crystal & space group & system & theory & remark & result \\
\hline
orthorhombic HfRh₅ intermetallic & Cmmm, #65 & using the TiRh₅ cell parameters & LAK & - & density of states within about 0.2 eV of the Fermi energy 0.955 states/eV per atom \\
orthorhombic RhCu₂ intermetallic & Cmcm, #63 & - & r2SCAN+rVV10 & - & density of states within about 0.2 eV of the Fermi energy 1.001 states/eV per atom \\
FeRuPt4Ni4 & P4mm & +0.75% biaxial strain in the (110) plane & HSEsol & - & density of states within about 0.2 eV of the Fermi energy 0.421 states/eV per atom; spin polarization near the Fermi level -21.36 %; largest single-site spin moment (m_max) 3.412 Bohr magnetons \\
Pb2Cr3As2O2 & I-4m2 & -3% biaxial strain in the (001) plane & DFT (PBEsol) & - & density of states within about 0.2 eV of the Fermi energy 0.570 states/eV per atom; spin polarization near the Fermi level 31.61 %; largest single-site spin moment (m_max) 2.626 Bohr magnetons; energy difference ΔE with respect to the unstrained lattice 2.699 meV atom⁻¹; average in-plane stress (σxx + σyy)/2 (tensile > 0) -0.275 GPa \\
cubic W & Pm3̄n, #223 & under uniaxial strain of -1.5% in the [110] direction & AM05 & doubtful & density of states within about 0.2 eV of the Fermi energy 0.365 states/eV per atom \\
tetragonal hafnium manganese arsenide HfMn₂As₂ & I4/mmm, #139 & - & DFT (PBEsol) & - & density of states within about 0.2 eV of the Fermi energy 0.808 states/eV per atom \\
tetragonal calcium copper arsenide CaCuAs & P4/nmm, #129 & - & DFT (PBEsol) & - & density of states within about 0.2 eV of the Fermi energy 0.115 states/eV per atom; relative total energy (P63/mmc phase taken as zero) 64.67 meV atom⁻¹ \\
tetragonal V₂CrMo intermetallic & P4/mmm, #123 & - & HSE06 hybrid DFT & - & density of states within about 0.2 eV of the Fermi energy 0.653 states/eV per atom; average vF 6.375 10⁵ m/s \\
trigonal magnesium zinc molybdenum phosphide MgZnMo₂P₄ & P3̄m1, #164 & - & LAK & - & density of states within about 0.2 eV of the Fermi energy 0.120 states/eV per atom \\
rhombohedral Sc₄CdCu₂Zn intermetallic & R3̄m, #166 & - & DFT (PBEsol) & - & density of states within about 0.2 eV of the Fermi energy 0.883 states/eV per atom; isotropic shear modulus μ (Hill approximation) 38.44 GPa; isotropic Young's modulus in the Voigt–Reuss–Hill (VRH) scheme 100.6 GPa; elastic constant C11 149.9 GPa; elastic constant C12 62.95 GPa; elastic constant C13 50.92 GPa \\
cubic Ga & Pa3̄, #205 & - & HSE03 & doubtful & density of states within about 0.2 eV of the Fermi energy 0.372 states/eV per atom \\
orthorhombic Pd₂PtCu₅ intermetallic & Cmmm, #65 & - & r2SCAN meta-GGA & - & density of states within about 0.2 eV of the Fermi energy 0.456 states/eV per atom \\
monoclinic yttrium manganese gallium boride Y₂Mn₂Ga₂B & C2/m, #12 & -1% equibiaxial strain in (100) & r2SCAN+SOC & - & density of states within about 0.2 eV of the Fermi energy 0.561 states/eV per atom \\
orthorhombic vanadium boride V₃B₄ & Immm, #71 & under uniaxial strain of +1.5% in the [001] direction & DFT (PBEsol) & - & density of states within about 0.2 eV of the Fermi energy 0.408 states/eV per atom; energy difference ΔE with respect to the unstrained lattice 3.622 meV atom⁻¹; applied uniaxial stress (σ > 0 for tension) 9.061 GPa \\
rhombohedral Fe₃Co₂Sn₃ intermetallic & R3m, #160 & at 3 gigapascals & optPBE-vdW & - & density of states within about 0.2 eV of the Fermi energy 0.497 states/eV per atom; spin polarization near the Fermi level 23.16 %; largest single-site spin moment (m_max) 2.689 Bohr magnetons \\
beta-ZrPt & - & - & r2SCAN meta-GGA & - & density of states within about 0.2 eV of the Fermi energy 0.956 states/eV per atom; average vF 5.658 10⁵ m/s \\
cubic lutetium indium carbide Lu₃InC & Pm3̄m, #221 & +0.8% equibiaxial strain in (110) & LAK & - & density of states within about 0.2 eV of the Fermi energy 0.096 states/eV per atom \\
trigonal NbV₅ intermetallic & P3̄m1, #164 & under uniaxial strain of +2% in the [0001] direction & DFT (PBEsol) & - & density of states within about 0.2 eV of the Fermi energy 1.674 states/eV per atom; energy difference ΔE with respect to the unstrained lattice 1.714 meV atom⁻¹; applied uniaxial stress (σ > 0 for tension) 1.611 GPa \\
trigonal Au₄Ga₃Bi₃ intermetallic & P3m1, #156 & -1% equibiaxial strain in (0001) & r2SCAN+SOC & - & density of states within about 0.2 eV of the Fermi energy 0.405 states/eV per atom \\
Hf3Pb & Cmcm & - & r2SCAN meta-GGA & - & density of states within about 0.2 eV of the Fermi energy 0.727 states/eV per atom \\
orthorhombic NiAgAl₂ intermetallic & Imm2, #44 & - & DFT (PBEsol) & - & density of states within about 0.2 eV of the Fermi energy 0.393 states/eV per atom; average vF 6.842 10⁵ m/s \\
monoclinic vanadium rhenium sulfide V₂ReS₆ & Cm, #8 & under uniaxial strain of +0.75% in the [010] direction & rVV10 & - & density of states within about 0.2 eV of the Fermi energy 0.468 states/eV per atom; energy difference ΔE with respect to the unstrained lattice 0.512 meV atom⁻¹; applied uniaxial stress (σ > 0 for tension) 1.290 GPa \\
tetragonal Cu₃AsS₄ & I4̄2m, #121 & at 4.5 gigapascals & DFT-LDA & - & density of states within about 0.2 eV of the Fermi energy 0.083 states/eV per atom \\
Sc4BSb2 & I4/mmm & -3% biaxial strain in the (100) plane & DFT (PBEsol) & - & density of states within about 0.2 eV of the Fermi energy 0.638 states/eV per atom; energy difference ΔE with respect to the unstrained lattice 26.95 meV atom⁻¹; average in-plane stress (σxx + σyy)/2 (tensile > 0) -7.195 GPa \\